DFT results

Compound & Space group & System & Theory & Remark & Result \\
\hline
CsBrF2 & P63/mmc & - & WC & doubtful: it includes the strain energy of another functional's geometry & enthalpy of formation -1.8 eV per atom \\
Ti5Ge3 & P6_3/mcm & point defect Mn(Ge), 1 out of 12 & r2SCAN+rVV10 & - & electronic density of states near the Fermi level (within about 0.4 eV) 0.742 states/eV per atom \\
Pb4Cd2Se5Te & P-3m1 & - & TASK & - & hole eff. mass (directional harmonic avg.) 0.258 m_e \\
Sr3Ca3As4P2 & P-62m & point defect Sn(P), 1 out of 6 & r2SCAN meta-GGA & doubtful & total magnetization of the cell 0.500 Bohr magnetons; largest atomic spin magnetic moment 0.089 Bohr magnetons \\
D019 Ti3Sn & P6_3/mmc & (10-10) slab, d_slab = 10.1 Å & r2SCAN+SOC & doubtful: it includes the strain energy of another functional's geometry & surface energy per unit area 1.7 J/m² \\
Li2SiS3 & Cmc2_1 & - & TASK & - & computed bandgap 4.3 eV \\
BiVO4 & Pbcn & (010) surface, 11.9 Å film & r2SCAN meta-GGA & - & ionisation energy 7.7 eV \\
TlGaF6 & R-3 & Si substituting for Ga, 1 in 4 & DD-PBE0 & - & computed E_gap (HOMO-LUMO) 0.000 eV \\
YRhPdIn & F-43m & - & r2SCAN meta-GGA & - & electronic density of states near the Fermi level (within about 0.4 eV) 0.595 states/eV per atom \\
Nb2Ni3Si & P63/mmc & (10-10) surface, 4.2 Å film & HSE06 hybrid DFT & doubtful: it includes the strain energy of another functional's geometry & surface energy per unit area 2.4 J/m² \\
BaSrCd3Hg & R3m & - & AM05 & doubtful: it includes the strain energy of another functional's geometry & mixing energy relative to BaSrHg4 and BaSrCd4 in the F-43m structure -9.974 meV atom⁻¹ \\
Y2Pt & Pnma & (001) slab, d_slab = 8.7 Å & HSE06 hybrid DFT & - & computed bandgap 0.0 eV \\
HfTi2VN4 & P4mm & neutral V-on-Hf antisite, 32-atom cell, from the pure elements & MACE-MPA-0 (machine-learned potential) & - & E_form 1.6 eV \\
Zr3ScCo8Al4 & Pm-3m & - & HSE06 hybrid DFT & - & electronic density of states near the Fermi level (within about 0.4 eV) 0.466 states/eV per atom; spin polarization around the Fermi energy -26.22 %; largest atomic spin magnetic moment 1.649 Bohr magnetons \\
TaNbWSi6 & Fmm2 & point defect W(Si)^{0} (next to 1 Nb, 5 Si, 3 Ta and 1 W), pure-element reservoirs, 27-atom supercell & DFT (PBEsol) & - & E_form 2.9 eV \\
AlIn2Ga3As2Sb4 & C222 & - & r2SCAN meta-GGA & - & electronic density of states near the Fermi level (within about 0.4 eV) 0.365 states/eV per atom \\